Calculated properties

We ran PBEsol on Hf2ZrVN4 (space group Pmmm) (on the lattice of Hf2ZrTiN4) and found that its magnetization M is 0.15 μB per atom.
When trigonal Ge₂Y₂S₅ (space group P3̄m1, No. 164) (cell parameters taken from Ge₂Bi₂S₅) is calculated with HSE06, the computed direct band gap is 1.465 eV.
We ran PBEsol on orthorhombic Cd₃ZnTe₃S (space group Pmm2, No. 25) (+2% [001] uniaxial strain, lateral dimensions fixed) and found that its energy difference ΔE with respect to the unstrained lattice is 2.133 meV per atom and its stress along the uniaxial loading direction (positive for tension) is 1.138 GPa.
We ran HSE06 on tetragonal Sr₂BrCl₃ (space group P4̄m2, No. 115) and found that its computed bandgap is 5.89 eV.
When tetragonal MgCdHg₂S₄ (space group I4̄2m, No. 121) is calculated with HSE06, the computed bandgap is 1.72 eV.
When orthorhombic BaSrCdF₆ (space group Imm2, No. 44) is calculated with PBEsol (remark: doubtful), the direction-averaged hole mass mh (harmonic mean) is 4.251 mₑ.
When L12 CrNi₃ is calculated with SCAN+rVV10, the magnetization M is 0.56 μB per atom.
We ran r2SCAN on tetragonal HfNbPd (space group P4/nmm, No. 129) (cell parameters taken from HfNbAg) and found that its density of states within about 0.2 eV of the Fermi energy is 0.807 states/eV per atom, its c-axis Drude plasma frequency is 4.029 eV, its (ρλ)_avg over directions is 11.88 10⁻¹⁶ Ω m², its ρ0λ within the basal plane is 11.11 10⁻¹⁶ Ω m² and its ρ0λ along c is 13.82 10⁻¹⁶ Ω m².